Simulation summary

HfZrO4 (HZO) (I41/a, #88) by HSE06@PBE => theoretical smallest direct gap 6.321 eV
SnZn3Te4 (P4/mmm) by GGA-PBE => density 6.511 g/cm³, mean distance to the nearest neighbour 2.862 Å, lattice constant a 4.240 Å, lattice constant c 11.71 Å, mean distance from the Te site to its 6 nearest neighbours 2.974 Å